{"compound": "cubic V₃W₅", "space_group": "Im3̄m", "system": "(110)-plane biaxial strain: -0.75%", "method": "DFT (r2SCAN)", "remark": "without LO-TO splitting", "highest-frequency Γ mode without LO–TO splitting [cm⁻¹]": 311}
{"compound": "trigonal Pb₃HgS₂Te₂", "space_group": "P3m1", "system": "cell parameters taken from Cd₃HgS₂Te₂", "method": "PET-OMat-S (machine-learned potential)", "remark": "without LO-TO splitting", "highest-frequency Γ mode without LO–TO splitting [cm⁻¹]": 241}
{"compound": "hexagonal FeGa", "space_group": "P6/mmm", "method": "MACE-MPA-0 (machine-learned potential)", "remark": "without LO-TO splitting", "highest-frequency Γ mode without LO–TO splitting [cm⁻¹]": 291}
{"compound": "ReNi2", "space_group": "Cmcm", "method": "DFT (r2SCAN)", "remark": "without LO-TO splitting", "highest-frequency Γ mode without LO–TO splitting [cm⁻¹]": 280}
{"compound": "SrCaMgS3", "space_group": "C2/c", "method": "CAM-B3LYP", "remark": "without LO-TO splitting", "highest-frequency Γ mode without LO–TO splitting [cm⁻¹]": 303}
{"compound": "Ba5SrO2Se4", "space_group": "C2/m", "method": "DFT (PBEsol)", "remark": "without LO-TO splitting", "highest-frequency Γ mode without LO–TO splitting [cm⁻¹]": 284}
{"compound": "orthorhombic K₂MgH₃F", "space_group": "Immm", "system": "+2% biaxial strain parallel to (001), zero out-of-plane strain", "method": "DFT (PBEsol)", "remark": "without LO-TO splitting", "highest-frequency Γ mode without LO–TO splitting [cm⁻¹]": 1126}
{"compound": "tetragonal AuLiCuPSe₄", "space_group": "I4̄", "method": "hybrid DFT (HSE06)", "remark": "without LO-TO splitting", "highest-frequency Γ mode without LO–TO splitting [cm⁻¹]": 414}
{"compound": "rhombohedral Ga₄C₃", "space_group": "R3̄m", "system": "(0001)-plane biaxial strain: +0.8%", "method": "hybrid DFT (HSE06)", "remark": "without LO-TO splitting", "highest-frequency Γ mode without LO–TO splitting [cm⁻¹]": 705}
{"compound": "rhombohedral La₃Au₃SbP₂H₃", "space_group": "R3", "method": "vdW-DF2", "remark": "without LO-TO splitting", "highest-frequency Γ mode without LO–TO splitting [cm⁻¹]": 1126}
{"compound": "orthorhombic Ca₃SSe₂", "space_group": "Immm", "method": "DFT (PBEsol)", "remark": "without LO-TO splitting", "highest-frequency Γ mode without LO–TO splitting [cm⁻¹]": 229}
{"compound": "InAl4P3N2", "space_group": "R3m", "method": "DFT (PBEsol)", "remark": "without LO-TO splitting", "highest-frequency Γ mode without LO–TO splitting [cm⁻¹]": 669}